Computed values

DD-r2SCANH run on Mg3STe2 (space group P-3m1), +2% biaxial strain in the (10-10) plane, other dimensions held finished: calculated band gap = 1.49 eV
DFT-r2SCAN run on monoclinic RbCdIrBr4Cl2 (space group C2, No. 5), +1.2% (100) biaxial strain finished: energy relative to the unstrained cell = 0.656 meV/atom, mean in-plane stress, positive in tension = 0.263 GPa
DFT (LDA) run on rhombohedral Ca2Au3Si (space group R-3m, No. 166) (remark: doubtful: it includes the strain energy of another functional's geometry) finished: energy of formation = -0.65 eV per atom
DFT-PBEsol run on tetragonal Ti4WZn3 (space group P4/mmm, No. 123) finished: bulk modulus = 138 GPa
DFT-HSE06 run on rhombohedral Rb2Au6SiGe (space group R3m, No. 160) finished: calculated band gap = 0.29 eV
DFT-r2SCAN run on tetragonal BaAlAu2Ga (space group I-4m2, No. 119), at the lattice parameters of BaMgAu2Ga finished: density of states within about 0.2 eV of the Fermi level = 0.481 states/eV per atom, Drude plasma energy (mean over directions) = 5.157 eV, Drude plasma energy (in the basal plane) = 5.836 eV, Drude plasma energy (along c) = 3.417 eV, resistivity times mean free path, ρλ (mean over directions) = 14.10 10⁻¹⁶ Ω m², resistivity times mean free path, ρλ (in the basal plane) = 10.98 10⁻¹⁶ Ω m²
MS-B86bl run on cubic Mn3ZnC (space group Pm-3m, No. 221) finished: volume = 12.3 Å³ per atom
DFT-PBEsol run on monoclinic CdZn2SeTe2 (space group P2, No. 3) finished: energy of formation = -0.34 eV per atom